Computed values

Within r2SCAN+rVV10, the lithium calcium sulfide Li$_2$CaS$_2$ in P-3m1 is found to have a calculated density of 2.14 g/cc, a decomposition energy (negative if stable) of 5 meV per atom and a cohesion energy of 4.22 eV/atom. NF$_6$H in I-4m2 was studied in rev-vdW-DF2, where its calculated density equals 2.03 g/cc and its decomposition energy (negative if stable) equals 41 meV per atom. the hafnium tantalum oxide HfTa$_{10}$O$_{25}$ in P-4m2 was studied in DFT-r2SCAN, where its calculated density equals 8.07 g/cc, its decomposition energy (negative if stable) equals 79 meV per atom, its cohesion energy equals 7.36 eV/atom and its density of states at the Fermi energy equals 0.24 per eV per atom. Within DFT-r2SCAN, AcInSe2 in R-3m is found to have a calculated density of 6.06 g/cc, a decomposition energy (negative if stable) of 113 meV per atom and a cohesion energy of 4.29 eV/atom. Cs2TlSb3O6 in C2 was studied in r2SCAN+rVV10, where its calculated density equals 5.75 g/cc, its decomposition energy (negative if stable) equals 14 meV per atom and its cohesion energy equals 3.96 eV/atom. Cu2Sb in P4/nmm was studied in DFT-r2SCAN, where its calculated density equals 8.53 g/cc, its decomposition energy (negative if stable) equals 31 meV per atom, its cohesion energy equals 3.41 eV/atom and its density of states at the Fermi energy equals 0.27 per eV per atom. Experimentally, it has a density of 8.42 g/cm³ (cuprostibite, calculated from cell, natural mineral, X-ray). Within DFT-r2SCAN, the copper gallium aluminum sulfide Cu$_2$GaAlS$_4$ in I-4 is found to have a calculated density of 3.96 g/cc, a decomposition energy (negative if stable) of 1 meV per atom and a cohesion energy of 4.10 eV/atom. Within DFT-r2SCAN, Au$_3$TlBi$_2$ intermetallic in P-6m2 is found to have a calculated density of 12.99 g/cc, a decomposition energy (negative if stable) of 145 meV per atom, a cohesion energy of 2.70 eV/atom and a density of states at the Fermi energy of 0.43 per eV per atom. BaSi3 in C2/m was studied in r2SCAN+rVV10, where its calculated density equals 3.78 g/cc, its decomposition energy (negative if stable) equals 178 meV per atom and its cohesion energy equals 4.34 eV/atom. Within r2SCAN+rVV10, the rubidium strontium iodide RbSrI$_3$ in R-3 is found to have a calculated density of 3.70 g/cc and a cohesion energy of 3.26 eV/atom. LiNbCo2 in I4/mmm was studied in DFT-r2SCAN, where its calculated density equals 7.12 g/cc, its cohesion energy equals 4.30 eV/atom and its density of states at the Fermi energy equals 0.339 per eV per atom. Li7CBr3 in P6/mmm was studied in r2SCAN+rVV10, where its calculated density equals 2.33 g/cc, its decomposition energy (negative if stable) equals 356 meV per atom and its cohesion energy equals 2.75 eV/atom. PtAuPbBi intermetallic in P3m1 was studied in DFT-r2SCAN, where its calculated density equals 13.87 g/cc, its decomposition energy (negative if stable) equals 24 meV per atom, its cohesion energy equals 3.73 eV/atom and its density of states at the Fermi energy equals 0.47 per eV per atom. Within DFT-r2SCAN, BaTl2In2 in I4/mmm is found to have a calculated density of 8.12 g/cc, a decomposition energy (negative if stable) of 6 meV per atom, a cohesion energy of 2.61 eV/atom and a density of states at the Fermi energy of 0.37 per eV per atom. layered hexagonal MoMgN$_2$ was studied in DFT-r2SCAN, where its calculated density equals 6.39 g/cc and its cohesion energy equals 5.30 eV/atom. Within r2SCAN+rVV10, ordered Hg$_{0.5}$Cd$_{0.5}$S in R-3m is found to have a calculated density of 6.03 g/cc, a decomposition energy (negative if stable) of 106 meV per atom and a cohesion energy of 2.46 eV/atom.